First-principles data

## Al2O3 (amorphous, 7.2 surface F per nm²), surface Al atom (bonded to F and 4 O, and to C of the adsorbate; 1.7 Å below the adsorbate-free surface's top heavy atom) beside intact adsorbed Pt(MeCp)Me3, coverage 0.90 per nm²
r²SCAN+rVV10 results
remark: one small patch, and a learned potential made the glass; the surface is metastable, as it has a lower form
Al–F bond length: 1.82 Å
shortest Al–O bond: 1.83 Å
longest Al–O bond: 2.15 Å
surface–adsorbate Al–C bond length: 2.29 Å

## (0001)-oriented AlN with three-quarters of a monolayer of fluorine atoms, referenced to the topmost aluminum layer, surface Al atom (bonded to F and 3 N; 1.7 Å below the adsorbate-free surface's top heavy atom) beside intact adsorbed EtSH, coverage 1.00 per nm²
r²SCAN+rVV10 results
remark: the slab has an unscreened polarization field; a bond of the surface opens
Al–F bond length: 1.66 Å
shortest Al–N bond: 1.89 Å
longest Al–N bond: 1.91 Å